Simulation summary

Q: What does HSE06 give for a vacancy of O next to a vacancy of Si in α-quartz SiO2 in P3221 (in its lowest form at each charge) (remark: the supercell may bias an open shell's anisotropy; depends on the cell's size; a charge isn't stable at this strain; not checked against measurements)?
A: The defect level E(0/-1) − E$_v$, (001) biaxial strain of -2% is 3.642 eV.

Q: What does transition-state theory on rev-vdW-DF2//r²SCAN+rVV10 give for the reaction GeCl2(g) → GeCl2* (addition to dangling bonds; the Ge atom bridges the two sites) at two bonded surface atoms (bare Ge and bare Ge) on otherwise H-covered Ge(110) (1.36 nm² cell) (remark: r2SCAN+rVV10 missed its lab check on barriers; a barrierless path may exist; a lower path may exist)?
A: The log10 of the rate in s⁻¹ per unoccupied site for gas-phase reactant at 1 Torr crossing the barrier at 400 °C is 4.1, the log10 of the rate in s⁻¹ per unoccupied site for gas-phase reactant at 1 Torr crossing the barrier at 500 °C is 3.8, the log10 of the surface reaction rate constant in s⁻¹, starting from the adsorbed state, at 300 °C is 10.1, the log10 of the surface reaction rate constant in s⁻¹, starting from the adsorbed state, at 400 °C is 10.4 and the log10 of the surface reaction rate constant in s⁻¹, starting from the adsorbed state, at 500 °C is 10.7.

Task: estimate the ωB97X-D3(BJ) result for the transition state of the gas-phase protolysis In(CH3)2F + HF → In(CH3)F2 + CH4 (singlet path).
Answer: abs(ν$_{imag}$) 1062 cm⁻¹ and Hirshfeld charge of the first reactant fragment 0.15 e

Q: What does spin-polarized r²SCAN+rVV10 on geometries relaxed without spin give for a ferroelectric Pca2_1 Hf$_{0.5}$Zr$_{0.5}$O$_2$(001) film sandwiched between Ti-terminated TiB$_2$(0001) electrodes under short-circuit conditions (8 cation planes thick, ordered alloy, AlB2-type TiB2 strained to fit the film, abrupt single-domain model, polarization counted from cubic fluorite, polarized from bottom to top, with one O moved from the film's outermost layer into the electrode at the top interface, one per 79 Å², neutral cell) (remark: the same calculation in r2SCAN+rVV10 missed its lab check; includes a change in the film far from the defect)?
A: The reaction energy for oxygen transfer from the film into the electrode is 6.82 eV.

Q: What does rev-vdW-DF2 give for the reaction TiCpCl3* → TiCl3* + (Cp)* on Al-terminated γ-TiAl(110) precovered with 7.3 Cl per nm² (in-plane cell area 1.37 nm²) (remark: this method missed its lab check on clean surfaces' barriers; the surface itself rearranges; the program warned about an electronic state; counts from the reactant's rearranged layer; the search may have missed a lower arrangement of the layer; may include a further rebuilding of the surface; the layer is metastable; a lower path may have been missed; only an estimate, as no saddle converged)?
A: The E$_{TS}$ − E(gas-phase reactant) is 1.42 eV.

Task: estimate the PBEsol on rescaled r²SCAN geometries result for a free-standing wire, 0.62 nm across and running along [10-10], of trigonal Ta$_2$N in No. 164 (12 atoms per unit cell, composition Ta$_8$N$_4$, competing magnetic state with local moments up to 0.12 μ_B summing to 0.84 μ_B).
Answer: energy per 12-atom cell relative to the spin state with moments of up to 0.05 μB summing to 0.34 μB -0.006 eV

Q: What does RPBE on r²SCAN+rVV10 geometries give for one hafnium atom on an unsupported 1H-phase MoTe$_2$ monolayer with one tellurium vacancy on the upper side (remark: the same calculation in r2SCAN+rVV10 missed its lab check)?
A: The binding strength at the deepest site, measured from the isolated atom (positive if bound) is 6.09 eV, the energy of the transition state for crossing the sheet, with the free atom as zero is -3.59 eV, the most favourable site energy, adatom on the perfect sheet taken as zero is -4.79 eV and the transition-state energy of through-layer migration, adatom on the pristine layer as reference is -2.30 eV.

Task: estimate the optB88-vdW//rev-vdW-DF2 result for the reaction N2* → 2 N* on Ru(10-15) precovered with 8.9 NH per nm² (1.35 nm² cell) (remark: not checked against measurements; the layer rearranges into a higher form than its reference, and a lower one may exist).
Answer: energy of reaction with all species adsorbed separately 0.18 eV

Q: What does HSE06 ΔSCF give for a Ga atom (bonded to 5 O at 1.84 to 2.11 Å; 3.0 Å from the defect's centre; at the interface) at an O vacancy with added N (charge +3; spin moment 2 μB; 1.1 Å into the amorphous In3GaZn2O8 from the interface) in a stack of bilayer of a-Al$_2$O$_3$ on top of a-In$_3$GaZn$_2$O$_8$ (remark: atoms' shifts narrowly missed their lab check; one small model of the interface; the mean of any spin-split line; includes a wider rearrangement of the stack; atoms move off their sites)?
A: The XPS binding-energy shift of Ga 2p from the same atom's defect-free value is 0.81 eV.

Task: estimate the HSE06 result for the complex formed by La incorporated on the Al sublattice and interstitial O in alpha-Al$_2$O$_3$ in No. 167 (q = +1, S = 1/2, approximately C1 symmetry).
Answer: integrated spin density summed over all Al sites 0.00 electrons, integrated spin density summed over all La sites 0.00 electrons and integrated spin density summed over all O sites 1.00 electrons

Q: What does HSE06 (relaxed in HSE06) + transition-state theory with r²SCAN prefactors give for H_i defect in amorphous In-La oxide, cation ratio In:La = 5:1 (site-averaged value) (remark: a learned potential made the glass; not checked against measurements)?
A: The log10 proton hopping rate [s⁻¹], lowest-E$_a$ jump to a neighboring O, charge +1, 100 °C is 4.9, the log10 proton hopping rate [s⁻¹], lowest-E$_a$ jump to a neighboring O, charge +1, 250 °C is 7.2 and the log10 proton hopping rate [s⁻¹], lowest-E$_a$ jump to a neighboring O, charge +1, 400 °C is 8.5.

Q: What does ωB97M-V/SMD//B3LYP-D4 with no outer waters give for aqueous [Sn(NH3)(OH)(H2O)2]⁺ (distorted seesaw, singlet)?
A: The Sn IAO atomic charge is 1.11 e, the intrinsic atomic orbital charge on the ammonia ligand is 0.26 e, the q$_{IAO}$(OH ligand) is -0.60 e, the ⟨q$_{IAO}$⟩ of the H₂O ligands is 0.11 e and the most positive H atomic charge (IAO) is 0.427 e.

Q: What does ωB97M-V/SMD//B3LYP-D4 with no outer waters give for Ga(NH$_2$OH)$_3$(H$_2$O)$_3$³⁺ (aq) (octahedral, singlet, ligand bound by 3 O on N, protonated at amine N ×3; ligand, in any protonation state: hydroxylamine)?
A: The Ga IAO atomic charge is 1.31 e, the mean intrinsic atomic orbital (IAO) charge per NH$_2$OH ligand is 0.33 e, the ⟨q$_{IAO}$⟩ of the H₂O ligands is 0.24 e and the most positive H atomic charge (IAO) is 0.452 e.

Task: estimate the LDA on PBEsol geometries result for randomly distributed substitutional Ni on Al sites in cubic Al in No. 225 (defect-to-lattice-site ratio 2.9:100).
Answer: DOS at E$_F$ 0.41 states/(eV atom)

Q: What does harmonic transition-state theory on optB88-vdW//rev-vdW-DF2 give for the reaction Si2H6* → SiH3SiH2* + H* on Rh(211) precovered with 1.7 acac per nm² (1.78 nm² cell, acac: acetylacetonate) (remark: the same calculation in rev-vdW-DF2 missed its lab check on clean surfaces' barriers; only an estimate, as no saddle converged)?
A: The log10 of the site-normalized backward rate constant in s⁻¹ at unit coverages, 300 °C is -19.7 and the log10 of the reactive uptake coefficient at 300 °C, excluding site blocking by the layer is -16.0.

Task: estimate the RPBE//rev-vdW-DF2 result for Mo(CH$_3$C(O)CHC(CH$_2$)O)(acac)* → Mo(acac)* + CH$_3$C(O)CHC(CH$_2$)O* on the Mo(111) surface (acac: acetylacetonate) (remark: close to its periodic image, so may depend on the cell's size; the barrier may be far too high, as the path may not begin at the reactant's lowest pose).
Answer: activation barrier relative to the adsorbed reactant 0.57 eV

Task: estimate the DD-r²SCAN result for B incorporated on the Be sublattice in wurtzite BeO in No. 186 (M$_{tot}$ = 1 μ_B at q = -2, M$_{tot}$ = 0 μ_B at q = -3, metastable state at q = -3) (remark: it has rearranged away from the named sites; one charge is never the lowest (negative U); such barriers missed their lab check, and real ones can be far lower).
Answer: ΔE$_b$ for electron capture, q = -2 (classical, from potential energy curves along the configuration coordinate) 0.00 eV and Marcus-theory energy barrier to electron capture, initial charge -2 0.00 eV

Task: estimate the transition-state theory on r²SCAN+rVV10 with PBEsol's prefactor result for a single Co adatom on Ta(110) with Mn in a quarter of its top layer (remark: not checked against measurements; the adatom is partly embedded, or the surface buckles under it; functionals disagree on its spin; the clean slab's structure differs between functionals; the added element's arrangement is assumed; the prefactor is assumed, and may be tenfold off).
Answer: exchange frequency per pathway with a surface atom at 25 °C 0.00017 s⁻¹, exchange frequency per pathway with a surface atom at 100 °C 0.36 s⁻¹, exchange frequency per pathway with a surface atom at 250 °C 2100 s⁻¹ and exchange frequency per pathway with a surface atom at 400 °C 270000 s⁻¹

Q: What does r²SCAN give for interstitial He diffusion in tetragonal AlTiN$_2$ in No. 141 (highest saddle point for 3D diffusion, He coordinated by 1 Al and 1 N, host Al displaced from lattice sites) (remark: rough, from a coarse k-mesh)?
A: The Ω$_{rel}$ is 8.1 Å3.

Q: What does HSE06 give for the complex formed by Ga incorporated on the Ti sublattice and an O vacancy in rutile TiO$_2$ (charge +2, spin 1/2, about C1 symmetry, nucleus: O with 2 Ti at 1.90 to 2.01 Å and 1 Ga at 1.95 Å, 2.68 Å from the atom with the most spin)?
A: The ¹⁷O Fermi contact term is -3.66 MHz, the anisotropic part b of the ¹⁷O hyperfine interaction (A∥ = a$_{iso}$ + 2b) is -3.57 MHz, the C$_Q$(¹⁷O) is -3.27 MHz, the EFG asymmetry (V$_{xx}$ − V$_{yy}$)/V$_{zz}$ is 0.67, the net unpaired spin inside the atomic Voronoi polyhedron is 0.017 electrons and the site-projected net spin of s character (PAW sphere) is 0.001 electrons.

Q: What does r²SCAN with semicore states give for an O atom (bonded to 3 Ga at 1.84 to 1.91 Å) in a-In-Ga-O (cation ratio In:Ga = 1:5) (quenched structure 5, no defects) (remark: such values missed their lab check; a learned potential made the glass)?
A: The NQCC C_Q for ¹⁷O is 3.61 MHz.

Task: estimate the LAK on r²SCAN geometries result for an O atom (bonded to 1 In, 1 Ga and 2 Zn; 3.35 Å from the defect) at an O vacancy (charge 0; the missing O was bonded to 1 In, 1 Ga and 1 Zn; nearest metals Ga at 1.6 Å, Zn at 1.6 Å, In at 1.9 Å, Ga at 3.5 Å and Ga at 3.6 Å) in amorphous InGaZnO4 (cooled at 3 K/ps) (remark: such values missed their lab check; a learned potential made the glass).
Answer: NQCC C_Q for ¹⁷O 2.39 MHz

Q: What does ωB97M-V/SMD//B3LYP-D4 give for H$_3$O⁺-assisted cleavage of the Zr–O bond by HF in water for the Zr(OH)$_2$F-OZr(OH)$_3$ cluster model of ZrO$_2$ (3 more waters included explicitly, 1 mol dm⁻³ etchant with its components already associated, metal first takes up the new ligand) (remark: this method missed its lab check; includes the metal's uptake of water; the metal may hold too few waters; forms with a further bridge, which can be much lower, were left out)?
A: The Gibbs free energy of the reactant complex relative to the separated reactants at 25 °C is -142.3 kJ/mol, the ΔG of TS1 for Zr-F bond formation at 25 °C with respect to the separate reactants is -107.6 kJ/mol, the TS2 free energy vs. free reactants (2 H transfers, 25 °C) is -138.4 kJ/mol and the Gibbs energy ΔG of the Zr–O bond-breaking transition state TS3 at 25 °C referenced to infinitely separated reactants is -130.5 kJ/mol.

Task: estimate the DD-PBE0 on HSE06 geometries result for the complex formed by Al incorporated on the Hf sublattice and Sn incorporated on the Hf sublattice in m-HfO$_2$ (charge 0, spin 1/2, about C1 symmetry, nucleus: Hf with 7 O at 2.03 to 2.28 Å, 2.28 Å from the atom with the most spin) (remark: a lower, rearranged state exists).
Answer: net unpaired spin inside the atomic Voronoi polyhedron -0.010 electrons

Q: What does r²SCAN+rVV10 give for anion-substituted WZ Zn$_{0.67}$Mg$_{0.33}$O ([Se] = 2.08% of anions) (fully relaxed, one Zn$_{32}$Mg$_{16}$O$_{47}$Se SQS, lowest unconstrained polarization switching pathway found for 48 f.u.)?
A: The V/N$_{cation}$ at the transition state is 24.16 Å3, the c/a ratio at the saddle point is 1.574 and the calculated VBM–CBM gap (at the transition state) is 1.8 eV.

Q: What does PBEsol on HSE06 geometries give for the complex formed by Cd incorporated on the Ga sublattice and Fe incorporated on the Ga sublattice in alpha-GaN (charge 0, spin 2, about C1 symmetry, nucleus: Ga with 4 N at 1.93 to 1.96 Å, 3.23 Å from the atom with the most spin)?
A: The ⁶⁹Ga quadrupole coupling constant is 13.9 MHz and the net unpaired spin inside the atomic Voronoi polyhedron is 0.019 electrons.

Q: What does HSE06-D3(BJ)//r²SCAN+rVV10 give for the reaction AsH2C(CH3)3(g) → AsHC(CH3)3* + H* (dissociative adsorption; AsHC(CH3)3 goes to the Ga atom and H to the As atom) at two bonded surface atoms (bare Ga and bare As) on clean GaAs(110) (1.35 nm² cell) (remark: r2SCAN+rVV10 missed its lab check on barriers)?
A: The energy barrier measured from the adsorbed state is 1.28 eV, the E$_{TS}$ − E(separated reactants) is 0.02 eV and the reverse barrier height E$_b$,rev is 1.08 eV.

Task: estimate the optB88-vdW//rev-vdW-DF2 result for adsorbed SiH$_2$I$_2$ on the mixed Ru/Si-terminated (110) surface of CsCl-type RuSi with a precoverage of 12.3 F atoms per nm² (in-plane cell area 0.97 nm²) (remark: the same calculation in rev-vdW-DF2 missed its lab check on clean surfaces; the surface itself rearranges; the layer rearranges into a lower form than its reference; an adsorbed state may be short-lived; it may split as it lands; the layer has a lower arrangement that the search missed; may include a further rebuilding of the surface).
Answer: E$_{ads}$ (negative if bound) -0.80 eV

Task: estimate the DD-r²SCAN result for the complex formed by Ca incorporated on the Ga sublattice and an O vacancy in beta-Ga$_2$O$_3$ in No. 12 (CN(O site) = 3 Ga at 1.91 Å on average, CN(Ga site) = 6 O at 2.00 Å on average, total moment 1 μ_B in the +2 charge state and 0 μ_B in the +1 charge state, using the metastable structure of the +2 charge state) (remark: the carrier changes its orbital on the way; the host also self-traps holes; such barriers missed their lab check, and real ones can be far lower).
Answer: Marcus hole-capture barrier, q = +1 0.02 eV

Q: What does CCSD(T)//ωB97X-D3(BJ) give for the vapor-phase oxidative addition (OA) step Pt(CH$_2$CHCH$_2$)$_2$ + CH$_4$ → PtH(CH$_2$CHCH$_2$)$_2$(CH$_3$) (remark: the same calculation in ωB97M-V missed its lab check on transition metals' reaction enthalpies; a species has a lower, rearranged form)?
A: The enthalpy of reaction at 298 K is 104.5 kJ/mol.

Q: What does RPBE//rev-vdW-DF2 give for SiH$_2$Cl$_2$(ads) → SiH$_2$Cl(ads) + Cl(ads) on TiSi$_2$(111) (C54 phase, Si termination, I precoverage 5.9 nm⁻²) (in-plane cell area 1.36 nm²) (remark: not checked against measurements; the surface itself rearranges; the layer rearranges into a lower form than its reference; the layer has a lower arrangement that the search missed)?
A: The energy of reaction with all species adsorbed separately is 1.15 eV.

Task: estimate the HISS result for the oxygen vacancy (V_O) close to the interface of ZnO(11-20) with amorphous Al$_2$O$_3$ (at a depth of 2.3 Å in amorphous Al$_2$O$_3$ from interface 2, 3-fold coordinated by Al) (remark: one site in one model; shallow levels aren't counted; a nearby site is lower; a lower state of another sort isn't counted; a lower structure may be missing).
Answer: equilibrium charge state with E$_F$ = E$_{VBM}$ of ZnO 2 e and lowest-energy charge state with the Fermi level at the ZnO CBM 0.00 e